First-principles data

- wurtzite CdS: PBE lowest Γ-point phonon frequency excluding acoustic modes (imaginary reported as negative) 42.60 cm^-1
- ordered Hf₀.₇₅Ti₀.₂₅N in Pm3̄m, no. 221: PBEsol cell volume per atom 10.9 Å^3/atom